Calculated properties

Compound  Case  Method  Result
AlMe2Cl on the clean, unpassivated GaP(110) surface  molecular adsorption, coverage 0.80 nm⁻²  r2SCAN+rVV10  shortest bond from adsorbate Al to surface P 2.45 Å; shortest bond from adsorbate Cl to surface Ga 2.42 Å; largest change in Al-Cl bond length on adsorption 0.177 Å; largest change in Al-C bond length on adsorption 0.036 Å
AlMe2(OiPr) adsorbed on bare InP(110)  coverage 0.68 per nm², intact  r2SCAN+rVV10  shortest bond from adsorbate Al to surface P 2.48 Å; shortest bond from adsorbate O to surface In 2.27 Å; largest change in Al-O bond length on adsorption 0.142 Å; largest change in C-O bond length on adsorption 0.050 Å; largest change in Al-C bond length on adsorption 0.041 Å